We ran LAK on r²SCAN geometries on an O atom (bonded to 1 In and 2 Ga; 2.80 Å from the defect) at interstitial H (charge -1; as H on metal; nearest metals Ga at 1.5 Å, Ga at 2.5 Å, In at 2.5 Å, Ga at 3.0 Å and Ga at 3.2 Å) in a-In-Ga-O (cation ratio In:Ga = 1:5) (remark: such values missed their lab check; a learned potential made the glass; usually not the lowest form at this charge; includes a lasting rearrangement of the glass) and found that its ¹⁷O quadrupolar coupling constant C_Q is 5.99 MHz.